Computed values

At the HSE06 level, InGa2BP4 (space group Pm, monoclinic) shows a heat of formation of -0.22 eV atom⁻¹.
According to HSE06, Ag4SrSb2 (silver strontium antimonide) (space group R-3m, rhombohedral) has a computed band gap Eg of 0.00 eV.